| crystal | symmetry | system | method | result | expt. |
|---|---|---|---|---|---|
| bixbyite In2O3 | Ia-3 | +2.4% biaxial strain in the (001) plane | DFT (r2SCAN) | mass density 6.879 g/cm³; average nearest-neighbor distance 2.156 Å; shortest In nearest-neighbour distance 2.150 Å; longest In–X distance (X = first-shell neighbor) 2.248 Å; perpendicular strain ε⊥ along the (001) normal -2.428 % | unstrained In2O3 (D5_3, Ia-3): density = 7.179 g/cm³ |
| PtAg | P-6m2 | - | DFT (r2SCAN) | mass density 15.65 g/cm³; average nearest-neighbor distance 2.785 Å; lattice parameter a 2.785 Å; unit-cell parameter c 4.785 Å; average distance from the Pt site to its 12 nearest neighbors 2.834 Å | - |
| GaAsO3 | R3m, rhombohedral | - | DFT (r2SCAN) | mass density 5.135 g/cm³; average nearest-neighbor distance 1.828 Å; lattice parameter a 5.452 Å; unit-cell parameter c 7.259 Å; average distance from the Ga site to its 6 nearest neighbors 2.028 Å | - |
| lanthanum aluminate | P21/m, monoclinic | - | DFT (r2SCAN) | mass density 5.065 g/cm³; average nearest-neighbor distance 1.906 Å; lattice parameter a 5.623 Å; b-axis lattice constant 3.911 Å; unit-cell parameter c 6.793 Å; conventional unit cell angle β 110.2 ° | LaAlO3 (pseudocubic perovskite, R-3c): density = 6.51 g/cm³ (single crystal, 298 K) |
| Cd2HgS2Te | Imm2, orthorhombic | - | DFT (r2SCAN) | mass density 5.980 g/cm³; average nearest-neighbor distance 2.611 Å; lattice parameter a 4.346 Å; b-axis lattice constant 4.352 Å; unit-cell parameter c 18.12 Å; average distance from the Hg site to its 4 nearest neighbors 2.701 Å | - |
| TiZr2S3Se3 | P3m1 | - | r²SCAN+D3(BJ) | mass density 4.533 g/cm³; average nearest-neighbor distance 2.559 Å; lattice parameter a 3.652 Å; unit-cell parameter c 17.87 Å; average distance from the Zr site to its 6 nearest neighbors 2.610 Å | - |
| Pb4HgSTe4 | R3m, rhombohedral | - | DFT (r2SCAN) | mass density 6.260 g/cm³; average nearest-neighbor distance 2.949 Å; lattice parameter a 4.515 Å; unit-cell parameter c 70.85 Å; average distance from the Pb site to its 4 nearest neighbors 3.112 Å | - |
| TiPtZn | P-3m1 | - | DFT (r2SCAN) | mass density 11.19 g/cm³; average nearest-neighbor distance 2.614 Å; lattice parameter a 4.419 Å; unit-cell parameter c 5.409 Å; average distance from the Pt site to its 14 nearest neighbors 2.946 Å | - |
| Mg4SnGeO8 | P3m1, trigonal | - | DFT (r2SCAN) | mass density 4.288 g/cm³; average nearest-neighbor distance 1.902 Å; lattice parameter a 6.044 Å; unit-cell parameter c 5.100 Å; average distance from the Sn site to its 4 nearest neighbors 1.953 Å | - |
| HfRuCoGa | F-43m, cubic | - | DFT (PBEsol) | mass density 12.04 g/cm³; average nearest-neighbor distance 2.634 Å; lattice parameter a 6.083 Å; average distance from the Ga site to its 8 nearest neighbors 2.634 Å | - |
| scandium(III) selenide | P21/m, monoclinic | - | DFT (r2SCAN) | mass density 4.385 g/cm³; average nearest-neighbor distance 2.643 Å; lattice parameter a 6.727 Å; b-axis lattice constant 3.865 Å; unit-cell parameter c 9.746 Å; conventional unit cell angle β 102.3 ° | Sc2Se3 (Sc2S3 type, orthorhombic, Fddd): density = 4.55 g/cm³ (298 K) |
| Sn4HgPbS2Te4 | Cm, monoclinic | - | DFT (PBEsol) | mass density 6.928 g/cm³; average nearest-neighbor distance 2.823 Å; lattice parameter a 22.41 Å; b-axis lattice constant 4.351 Å; unit-cell parameter c 7.506 Å; conventional unit cell angle β 107.3 ° | - |
| PdAl | P213, cubic | -1% (001) biaxial strain | DFT (r2SCAN) | mass density 7.786 g/cm³; average nearest-neighbor distance 2.546 Å; shortest Al nearest-neighbour distance 2.546 Å; longest Al–X distance (X = first-shell neighbor) 2.660 Å; perpendicular strain ε⊥ along the (001) normal 0.873 % | unstrained PdAl (rhombohedral, R-3): density = 7.75 g/cm³ (298 K, X-ray density, X-ray diffraction) |
| K2LiInCl6 | P-3m1, trigonal | - | DFT (r2SCAN) | mass density 2.580 g/cm³; average nearest-neighbor distance 2.710 Å; lattice parameter a 7.041 Å; unit-cell parameter c 6.187 Å; mean interatomic distance between potassium and its 12 nearest neighbouring atoms 3.621 Å | - |
| TiTa2W | P4/mmm, tetragonal | - | DFT (r2SCAN) | mass density 14.31 g/cm³; average nearest-neighbor distance 2.796 Å; lattice parameter a 3.235 Å; unit-cell parameter c 6.582 Å; average distance from the W site to its 8 nearest neighbors 2.773 Å | - |
| PZT 50/50 | Pm, monoclinic | - | DFT (r2SCAN) | mass density 6.646 g/cm³; average nearest-neighbor distance 1.965 Å; lattice parameter a 6.359 Å; b-axis lattice constant 3.887 Å; unit-cell parameter c 6.777 Å; conventional unit cell angle β 104.4 ° | - |